First-principles data

[r2SCAN+SOC] GaRu₂W (P4/mmm, #123), (110) surface plane, 8.4 Å film: DOS near E_F (about ±0.2 eV) = 0.699 states/eV per atom
[r2SCAN+D4+SOC] ZnSrLiF₆ (P312, #149): DOS near E_F (about ±0.2 eV) = 1.035 states/eV per atom